First-principles data

compound & case & functional & remark & result \\
\hline
the gas-phase reaction Ru(cyclo[CHCHCHCHN])(EtCp) + Si(OH)(OSiH3)3 → Ru(EtCp)(OH) + Si(OSiH3)3(cyclo[NCHCHCHCH]) & second reactant: a molecular model of a lone silanol; surface modeled: silica & transition-state theory with Eckart tunneling on ωB97M-V//ωB97X-D3(BJ) & not checked against measurements; in ωB97M-V at 300 °C it's limited by the products' separation, so only an upper bound & high-pressure-limit log₁₀(reaction efficiency per collision) at 100 °C -30.0; high-pressure-limit log₁₀(reaction efficiency per collision) at 200 °C -23.5; high-pressure-limit log₁₀(reaction efficiency per collision) at 300 °C -19.4; high-pressure-limit log₁₀(reaction efficiency per collision) at 400 °C -16.4 \\
the gas-phase protolysis Ru(C2H5)Cp(CO)2 + CH3OH → Ru(CH3O)Cp(CO)2 + C2H6 & - & transition-state theory with Eckart tunneling on ωB97M-V//ωB97X-D3(BJ) & this method missed its lab check on rates & high-pressure-limit log₁₀(reaction efficiency per collision) at 100 °C -34.8; high-pressure-limit log₁₀(reaction efficiency per collision) at 200 °C -28.7; high-pressure-limit log₁₀(reaction efficiency per collision) at 300 °C -24.6; high-pressure-limit log₁₀(reaction efficiency per collision) at 400 °C -21.8 \\
amorphous Si3N4 with 4.3 NH2 and 4.3 NH per nm² & reaction N-H* + SiHCl3 → N-SiHCl2* + HCl, 1.16 nm² cell, gas at 10 Pa & transition-state theory on rev-vdW-DF2//r²SCAN+rVV10 & this method missed its lab check on sticking probabilities; its edge-sharing tetrahedra may be unusually reactive; one patch of a glass that a learned potential made; the slab has a lower form & decadic logarithm of the reaction probability per incident molecule at 250 °C -2.3 \\
silylation channel of the gas-phase WCl5 + SiH4 reaction leading to W(SiH3)Cl4 + HCl & - & transition-state theory with Eckart tunneling on ωB97M-V//ωB97X-D3(BJ) & not checked against measurements; strong spin-orbit coupling is left out & high-pressure-limit log₁₀(reaction efficiency per collision) at 100 °C -19.7; high-pressure-limit log₁₀(reaction efficiency per collision) at 200 °C -16.3; high-pressure-limit log₁₀(reaction efficiency per collision) at 300 °C -14.0; high-pressure-limit log₁₀(reaction efficiency per collision) at 400 °C -12.4 \\
gas-phase reaction MoCl5 + SiH(NH2)3 → MoHCl4 + SiCl(NH2)3 & second reactant: a molecular model of a hydride on nitride; surface modeled: silicon nitride & transition-state theory with Eckart tunneling on ωB97M-V//ωB97X-D3(BJ) & not checked against measurements; overstated, as the saddle lies below the reactants & high-pressure-limit log₁₀(reaction efficiency per collision) at 100 °C -5.6; high-pressure-limit log₁₀(reaction efficiency per collision) at 200 °C -5.8; high-pressure-limit log₁₀(reaction efficiency per collision) at 300 °C -6.0; high-pressure-limit log₁₀(reaction efficiency per collision) at 400 °C -6.1 \\
gas-phase ligand-exchange reaction RhCl(CO)2 + SiH2I2 → RhI(CO)2 + SiH2ClI & - & transition-state theory with Eckart tunneling on ωB97M-V//ωB97X-D3(BJ) & not checked against measurements; overstated, as the saddle lies below the reactants & high-pressure-limit log₁₀(reaction efficiency per collision) at 100 °C 0.0; high-pressure-limit log₁₀(reaction efficiency per collision) at 200 °C -0.3; high-pressure-limit log₁₀(reaction efficiency per collision) at 300 °C -1.2; high-pressure-limit log₁₀(reaction efficiency per collision) at 400 °C -2.0 \\
pristine TiN(100) & reaction Mo(PhEt)2 → C16H19Mo* + H* (by C-H scission, on the surface's metal atoms; Mo(PhEt)2 = bis(ethylbenzene)molybdenum) at a full inhibitor layer of butanethiol (bound by BuSH → C4H9S* + ½ H2; 5.6 per nm²), 1.78 nm² supercell, gas pressure 10 Pa & transition-state theory on rev-vdW-DF2//r²SCAN+rVV10 & not checked against measurements; a structure isn't fully relaxed; from a constrained structure, not a true saddle; the inhibitors move aside, over an unknown barrier; the reference layer relaxed to a lower form; with estimated vibrations & decadic logarithm of the reaction probability per incident molecule at 250 °C -45.1 \\
gas-phase conversion of SiH2Cl2 to SiH2ClOCH3 via protonolysis by CH3OH with release of HCl & - & transition-state theory with Eckart tunneling on ωB97M-V//ωB97X-D3(BJ) & this method missed its lab check on rates; part of the path wasn't followed, so the barrier may be higher & high-pressure-limit log₁₀(reaction efficiency per collision) at 100 °C -10.4; high-pressure-limit log₁₀(reaction efficiency per collision) at 200 °C -9.2; high-pressure-limit log₁₀(reaction efficiency per collision) at 300 °C -8.5; high-pressure-limit log₁₀(reaction efficiency per collision) at 400 °C -7.9 \\
the gas-phase abstraction WF6 + SiH3 → WF5 + SiH3F & - & transition-state theory with Eckart tunneling on ωB97M-V//ωB97X-D3(BJ) & not checked against measurements; strong spin-orbit coupling is left out & high-pressure-limit log₁₀(reaction efficiency per collision) at 100 °C -7.5; high-pressure-limit log₁₀(reaction efficiency per collision) at 200 °C -6.6; high-pressure-limit log₁₀(reaction efficiency per collision) at 300 °C -6.0; high-pressure-limit log₁₀(reaction efficiency per collision) at 400 °C -5.6 \\
bare Mo(110) & reaction MoCl5 → MoCl4* + Cl* at a full inhibitor layer of trimethoxy(phenyl)silane (bound by SiPh(OMe)3 → SiC9H13O3* + ½ H2; 1.3 per nm²), less one molecule per cell,, 1.54 nm² cell, gas at 10 Pa & transition-state theory on r²SCAN+rVV10 & not checked against measurements; an upper limit; with estimated vibrations & decadic logarithm of the reaction probability per incident molecule at 400 °C 0.0 \\
silylation channel of the gas-phase Ga(CH3)3 + SiH4 reaction leading to Ga(SiH3)(CH3)2 + CH4 & - & transition-state theory with Eckart tunneling on ωB97M-V//ωB97X-D3(BJ) & not checked against measurements & high-pressure-limit log₁₀(reaction efficiency per collision) at 100 °C -24.3; high-pressure-limit log₁₀(reaction efficiency per collision) at 200 °C -20.0; high-pressure-limit log₁₀(reaction efficiency per collision) at 300 °C -17.1; high-pressure-limit log₁₀(reaction efficiency per collision) at 400 °C -15.1 \\
the gas-phase ligand exchange In(CH3)3 + SiH(CH3)3 → InH(CH3)2 + Si(CH3)4 & - & transition-state theory with Eckart tunneling on ωB97M-V//ωB97X-D3(BJ) & not checked against measurements & high-pressure-limit log₁₀(reaction efficiency per collision) at 100 °C -25.1; high-pressure-limit log₁₀(reaction efficiency per collision) at 200 °C -21.1; high-pressure-limit log₁₀(reaction efficiency per collision) at 300 °C -18.5; high-pressure-limit log₁₀(reaction efficiency per collision) at 400 °C -16.7 \\
bimolecular gas-phase abstraction step O + SiH2Cl2 → SiHCl2 + OH & - & transition-state theory with Eckart tunneling on ωB97M-V//ωB97X-D3(BJ) & - & high-pressure-limit log₁₀(reaction efficiency per collision) at 100 °C -2.9; high-pressure-limit log₁₀(reaction efficiency per collision) at 200 °C -2.8; high-pressure-limit log₁₀(reaction efficiency per collision) at 300 °C -2.7; high-pressure-limit log₁₀(reaction efficiency per collision) at 400 °C -2.6 \\
hydroxylated wurtzite ZnO(0001), with 5.6 bridging OH per nm² & reaction OH* + aniline → NHPh* + H2O, 1.08 nm² cell, gas at 10 Pa & transition-state theory on optB88-vdW//r²SCAN+rVV10 & r2SCAN+rVV10 missed its lab check on sticking probabilities; no saddle was found; the polar slab has an unscreened field & decadic logarithm of the reaction probability per incident molecule at 250 °C -0.2 \\
gas-phase ligand-exchange reaction NbF5 + SiH2I2 → NbF4I + SiH2FI & - & transition-state theory with Eckart tunneling on ωB97M-V//ωB97X-D3(BJ) & not checked against measurements & high-pressure-limit log₁₀(reaction efficiency per collision) at 100 °C -12.1; high-pressure-limit log₁₀(reaction efficiency per collision) at 200 °C -10.7; high-pressure-limit log₁₀(reaction efficiency per collision) at 300 °C -9.8; high-pressure-limit log₁₀(reaction efficiency per collision) at 400 °C -9.1 \\
gas-phase ligand-exchange reaction NbBr5 + Al(C2H5)3 → Nb(C2H5)Br4 + Al(C2H5)2Br & - & transition-state theory with Eckart tunneling on ωB97M-V//ωB97X-D3(BJ) & not checked against measurements; overstated, as the saddle lies below the reactants & high-pressure-limit log₁₀(reaction efficiency per collision) at 100 °C 0.0; high-pressure-limit log₁₀(reaction efficiency per collision) at 200 °C -0.1; high-pressure-limit log₁₀(reaction efficiency per collision) at 300 °C -0.7; high-pressure-limit log₁₀(reaction efficiency per collision) at 400 °C -1.5 \\